First-principles data

| compound | symmetry | system | theory | remark | result |
|---|---|---|---|---|---|
| zinc-blende GaP | F-43m | O on P's site next to Zn on Ga's site, charge -1, spin 1/2, about Cs symmetry, nucleus: O with 2 Ga at 1.94 Å and 1 Zn at 2.12 Å, part of the defect, 2.75 Å from the atom with the most spin | r²SCAN on HSE06 geometries | this charge is never the stable one | quadrupole coupling eQVzz/h of ¹⁷O 5.16 MHz; net spin on the atom (in its Voronoi cell) 0.102 electrons |
| rutile GeO2 | P42/mnm | As on Ge's site next to a vacancy of Ge, charge -2, spin 1/2, about C1 symmetry, nucleus: O with 2 Ge at 1.77 Å, 2.78 Å from the atom with the most spin | PBEsol on HSE06 geometries | the sign means little, as η is near 1 | quadrupole coupling eQVzz/h of ¹⁷O -6.23 MHz |
| m-HfO2 | - | palladium incorporated on the hafnium sublattice, charge -3, spin 1/2, about C1 symmetry, nucleus: O with 4 Hf at 2.08 to 2.32 Å, 4.56 Å from the atom with the most spin | r²SCAN on HSE06 geometries | - | quadrupole coupling eQVzz/h of ¹⁷O -0.71 MHz; net spin on the atom (in its Voronoi cell) 0.007 electrons |
| tetragonal SrTiO3 | I4/mcm | sodium incorporated on the strontium sublattice complexed with scandium incorporated on the titanium sublattice, charge -1, spin 1/2, about C1 symmetry, nucleus: O with 2 Ti at 1.90 to 2.08 Å and 2 Sr at 2.64 to 2.67 Å, 2.6 Å from the atom with the most spin | r²SCAN on HSE06 geometries | this charge is never the stable one; some of the distortion may be the host's own | quadrupole coupling eQVzz/h of ¹⁷O -2.24 MHz; net spin on the atom (in its Voronoi cell) 0.128 electrons |
| β-Ga2O3 | C2/m | Fe on Ga's site next to Ge on Ga's site, charge 0, spin 2, on the Ga site with 4 O at a mean 1.84 Å and the Ga site with 6 O at a mean 2.00 Å, about C1 symmetry, nucleus: O with 3 Ga at 1.85 to 2.06 Å and 1 Fe at 2.09 Å, 2.09 Å from the atom with the most spin, mean of 2 alike | DD-PBE0 on HSE06 geometries | the sign means little, as η is near 1 | quadrupole coupling eQVzz/h of ¹⁷O 3.28 MHz |
| hexagonal La2O3 | - | nitrogen incorporated on the oxygen sublattice complexed with nitrogen incorporated on the oxygen sublattice, charge +2, spin 1, on the O site with 6 La at a mean 2.73 Å and the O site with 4 La at a mean 2.39 Å, about Cs symmetry, nucleus: O with 4 La at 2.36 to 2.42 Å, 3.15 Å from the atom with the most spin, mean of 2 alike | PBEsol on HSE06 geometries | the sign means little, as η is near 1 | quadrupole coupling eQVzz/h of ¹⁷O 0.47 MHz |
| sapphire (Al2O3) | - | molybdenum interstitial, charge +2, spin 1, about S6 symmetry, nucleus: O with 4 Al at 1.81 to 1.98 Å, 4.47 Å from the atom with the most spin, mean of 6 alike | r²SCAN on HSE06 geometries | - | quadrupole coupling eQVzz/h of ¹⁷O 2.11 MHz; net spin on the atom (in its Voronoi cell) 0.001 electrons |
| hafnon (HfSiO4) | - | yttrium incorporated on the hafnium sublattice complexed with a hydrogen interstitial, charge +1, spin 1/2, about C1 symmetry, nucleus: O with 1 Si at 1.68 Å, 1 Hf at 2.18 Å and 1 Y at 2.63 Å, with the most spin | r²SCAN on HSE06 geometries | - | quadrupole coupling eQVzz/h of ¹⁷O -6.78 MHz; net spin on the atom (in its Voronoi cell) 0.448 electrons |
| rutile TiO2 | - | technetium incorporated on the titanium sublattice, charge +2, spin 1/2, about C2 symmetry, nucleus: O with 1 Tc at 1.74 Å and 2 Ti at 2.20 Å, 1.74 Å from the atom with the most spin | r²SCAN on HSE06 geometries | - | quadrupole coupling eQVzz/h of ¹⁷O -0.70 MHz; net spin on the atom (in its Voronoi cell) -0.029 electrons |
| zircon (ZrSiO4) | - | yttrium incorporated on the zirconium sublattice complexed with yttrium incorporated on the zirconium sublattice, charge -1, spin 1/2, about Cs symmetry, nucleus: O with 1 Si at 1.62 Å, 1 Zr at 2.11 Å and 1 Y at 2.39 Å, 2.85 Å from the atom with the most spin, mean of 2 alike | r²SCAN on HSE06 geometries | - | quadrupole coupling eQVzz/h of ¹⁷O -2.90 MHz; net spin on the atom (in its Voronoi cell) 0.043 electrons |
| C-type Y2O3 | - | zinc incorporated on the yttrium sublattice, charge 0, spin 1/2, on the Y site with 6 O at a mean 2.28 Å, about C1 symmetry, nucleus: O with 1 Zn at 2.21 Å and 3 Y at 2.26 to 2.35 Å, 3.08 Å from the atom with the most spin, mean of 2 alike | r²SCAN on HSE06 geometries | a lower, rearranged state exists | quadrupole coupling eQVzz/h of ¹⁷O -2.95 MHz; net spin on the atom (in its Voronoi cell) 0.039 electrons |
| ordered Hf0.5Zr0.5O2 | Pc | scandium incorporated on the hafnium sublattice complexed with a hydrogen interstitial, polar orthorhombic phase, Hf and Zr in alternate (001) planes, charge +1, spin 1/2, about C1 symmetry, nucleus: O with 2 Zr at 2.04 to 2.14 Å and 1 Hf at 2.15 Å, 2.77 Å from the atom with the most spin | r²SCAN on HSE06 geometries | - | quadrupole coupling eQVzz/h of ¹⁷O 2.03 MHz; net spin on the atom (in its Voronoi cell) 0.025 electrons |